SnAlZr3Hf3 [R3, rhombohedral], (1,1) superlattice | rSCAN | density of states within about 0.4 eV of the Fermi energy: 1.110 states/eV per atom
W2Ta2TiZr [Pmma, orthorhombic], (1,1) superlattice | DFT-PBEsol | density of states within about 0.4 eV of the Fermi energy: 0.732 states/eV per atom
half-Heusler BiPtLu [F-43m, cubic] | DFT-PBE | density of states within about 0.4 eV of the Fermi energy: 0.105 states/eV per atom
Pt [Fm-3m] | AM05 | density of states within about 0.4 eV of the Fermi energy: 1.557 states/eV per atom | Drude ħω_p (rms average over x, y and z): 8.516 eV | direction-averaged ρλ: 3.553 10⁻¹⁶ Ω m² [measured: plasma energy = 5.15 eV (fcc, optical)]
Zr4C2SeS [P-6m2, hexagonal], (1,1) superlattice | rSCAN | density of states within about 0.4 eV of the Fermi energy: 0.237 states/eV per atom
Mg3Sb2As2P2 [P-42m, tetragonal], (2,2) superlattice | rVV10 | density of states within about 0.4 eV of the Fermi energy: 0.271 states/eV per atom
dihafnium nitride [P4_2/mnm, tetragonal] | DFT-r2SCAN | density of states within about 0.4 eV of the Fermi energy: 0.382 states/eV per atom
AlIn3PNSb2 [Pmm2, orthorhombic], (1,1) superlattice | DFT (LDA) | density of states within about 0.4 eV of the Fermi energy: 0.291 states/eV per atom
OsRu [P-6m2, hexagonal], (3,3) superlattice | DFT-PBEsol | density of states within about 0.4 eV of the Fermi energy: 0.715 states/eV per atom | Drude ħω_p (rms average over x, y and z): 8.418 eV | ħω_p,ab: 8.207 eV | unscreened plasma frequency along c: 8.825 eV | direction-averaged ρλ: 5.130 10⁻¹⁶ Ω m² | bulk resistivity × MFP, basal plane: 5.552 10⁻¹⁶ Ω m²
RuZrPbSnO6 [R3m, rhombohedral], (2,2) superlattice | DFT (LDA) | density of states within about 0.4 eV of the Fermi energy: 0.374 states/eV per atom | spin polarization ratio near the Fermi energy: -45.19 % | largest local spin magnetic moment μ_spin: 1.324 Bohr magnetons
MgAgY [P6_3/mmc, hexagonal] | DFT (LDA) | density of states within about 0.4 eV of the Fermi energy: 0.798 states/eV per atom
PtVNi [P4/nmm, tetragonal], (1,1) superlattice | LAK | density of states within about 0.4 eV of the Fermi energy: 0.646 states/eV per atom | spin polarization ratio near the Fermi energy: 58.81 % | largest local spin magnetic moment μ_spin: 0.833 Bohr magnetons
Fe2SiP [Pmc21] | DFT-PBEsol | density of states within about 0.4 eV of the Fermi energy: 0.738 states/eV per atom
HfGe [P6_3/mmc, hexagonal] | WC | density of states within about 0.4 eV of the Fermi energy: 0.338 states/eV per atom
Pb4MnFeSe4Te2 [P3m1], 1 + 1 superlattice | DFT-PBE | density of states within about 0.4 eV of the Fermi energy: 0.410 states/eV per atom | spin polarization ratio near the Fermi energy: -39.22 % | largest local spin magnetic moment μ_spin: 4.107 Bohr magnetons
Al2LaBaSi2 [P6/mmm, hexagonal], (2,2) superlattice | PW91 | density of states within about 0.4 eV of the Fermi energy: 0.523 states/eV per atom